Calculated properties

| Compound | Symmetry | Theory | Result |
|---|---|---|---|
| Ag3IrCl2F6 | C2/m | r2SCAN | field gradient Vzz (Cl) 9.50 ×10²¹ V/m²; field gradient's asymmetry (Cl) 0.89; quadrupole coupling size (Cl) 18.8 MHz; highest NQR line (Cl) 10.6 MHz |
| ordered Sc2Ga2.5Al0.5 | P4/m | r2SCAN | field gradient Vzz (Sc) -2.80 ×10²¹ V/m²; field gradient's asymmetry (Sc) 0.63; quadrupole coupling size (Sc) 14.9 MHz; highest NQR line (Sc) 3.06 MHz; field gradient Vzz (Al) 0.05 ×10²¹ V/m²; field gradient's asymmetry (Al) 0.00 |
| UPuN2 | R-3m | r2SCAN | sizes of spin moments (with spin-orbit coupling, U) 0.95 μB; sizes of spin moments (with spin-orbit coupling, Pu) 4.16 μB; net spin moment (with spin-orbit coupling) 3.63 μB per formula unit |
| RbPbI3 | Pnma | r²SCAN+rVV10 | field gradient Vzz (Rb) 0.63 ×10²¹ V/m²; field gradient's asymmetry (Rb) 0.75; quadrupole coupling size (Rb) 2.03 MHz; highest NQR line (Rb) 1.11 MHz; field gradient Vzz (Pb) -8.69 ×10²¹ V/m²; field gradient's asymmetry (Pb) 0.55 |